r²SCAN run on orthorhombic SrAu5Al3 (Cmcm) finished: field gradient Vzz (Sr) = 1.47 ×10²¹ V/m², field gradient's asymmetry (Sr) = 0.59, quadrupole coupling size (Sr) = 10.9 MHz, highest NQR line (Sr) = 1.76 MHz
r²SCAN+U run on monoclinic SrMnTi(PO4)3 (Cc) finished: electron effective mass = 1.60 electron masses
r²SCAN+rVV10 run on LaMgBi2 (P4/nmm) finished: shear modulus = 27.1 GPa, Young's modulus = 68.9 GPa, Poisson ratio = 0.27, density = 8.10 g/cm³, hydrostatic bulk modulus = 50.1 GPa, universal anisotropy index = 0.19
r²SCAN run on tetragonal Mg2TiAu3 (P4/mmm) finished: mean Bader charge (Mg) = 1.61 e, mean Bader charge (Ti) = 1.45 e, mean Bader charge (Au) = -1.56 e
r²SCAN run on Mn2Co4Zn3 (P-3m1) finished: volume = 12 Å³ per atom
r²SCAN run on TiRuRhZn (F-43m) finished: formation energy = -0.6 eV per atom
r²SCAN run on Cr2Pd3Pt3 (Pmmm) finished: shear modulus = 73.2 GPa, Young's modulus = 196 GPa, Poisson ratio = 0.34, density = 14.1 g/cm³, hydrostatic bulk modulus = 198 GPa, universal anisotropy index = 0.55
r²SCAN + SOC run on monoclinic C9H5Cl2NO (P2/c) finished: valence spin splitting = 0.00 meV, valence spin splitting coefficient α = 0.00 eV Å, conduction spin splitting = 0.00 meV, conduction spin splitting coefficient α = 0.00 eV Å
r²SCAN+U run on KCeCu2Cl8 (P-1) finished: quadrupole coupling size (Cu) = 44.6 MHz, highest NQR line (Cu) = 22.4 MHz
r²SCAN run on Y3Ni2Rh2Si4 (Immm) (remark: metallic, and in good metals electrons carry most of the heat) finished: bulk over shear modulus = 1.98, longitudinal sound speed = 6.13 km/s, transverse sound speed = 3.37 km/s, mean sound speed = 3.76 km/s, Debye temperature = 433 K, minimum lattice thermal conductivity = 1.1 W/(m K)
r²SCAN run on monoclinic W2As3 (C2/m) finished: absorption of a small sphere in water (400 to 700 nm) = 9.7 μm²/μm³, absorption of a small sphere in water (700 to 1350 nm) = 4.8 μm²/μm³
r²SCAN run on monoclinic K2BrF8 (C2/m) finished: formation energy = -1.7 eV per atom